We ran optB86b-vdW on SnSe3 in P21/m, #11 and found that its atomic volume is 27.5 Å³/atom.